{"compound": "Ta6NbC7", "space_group": "R-3m", "system": "at a pressure of 6 GPa", "method": "DFT (PBEsol)", "V/N [Å3/atom]": 11}